Computed values

| formula | case | functional | remark | log10 of the net rate per site in s⁻¹ at 150 °C, for this reaction in the absence of competing ones | log10 of the net rate per site in s⁻¹ at 250 °C, for this reaction in the absence of competing ones | log10 of the net rate per site in s⁻¹ at 350 °C, for this reaction in the absence of competing ones |
|---|---|---|---|---|---|---|
| bare tungsten(110) | reaction Mo(NtBu)2(NMe2)2 → Mo(NtBu)2(NMe2)* + NMe2* (Mo(NtBu)2(NMe2)2 = bis(tert-butylimido)bis(dimethylamido)molybdenum) at a full inhibitor layer of 3-hexyne (bound by hexyne → C6H9* + ½ H2; 3.4 per nm²), less one molecule per cell,, 10 Pa gas pressure, 1.48 nm² cell | transition-state theory on optB88-vdW//r2SCAN+rVV10 | not checked against measurements; a higher saddle may lie on the way; a product has no bond to the surface, and might desorb; other bonds change too; the inhibitors move aside, over an unknown barrier; with estimated vibrations | -40.0 | -33.7 | -29.3 |